First-principles data

Task: estimate the r2SCAN result for HfNiSi4 (R-3m).
Answer: resistivity from phonons at 300 K (in the basal plane) 42.24 μΩ cm, resistivity from phonons at 300 K (along c) 23.77 μΩ cm, electron-phonon coupling constant λ 0.391 and electrons' mean free path at 300 K 6.920 nm

Task: estimate the r2SCAN result for Zr6CN5 (P-31m) (on the lattice of Nb6CN5).
Answer: resistivity from phonons at 300 K (in the basal plane) 18.88 μΩ cm, resistivity from phonons at 300 K (along c) 11.41 μΩ cm, electron-phonon coupling constant λ 0.371 and electrons' mean free path at 300 K 10.08 nm